La2LuGa4AlO12 [I41/acd] by HSE06 => calculated Eg (direct) 5.26 eV, calculated Eg^SOC 5.25 eV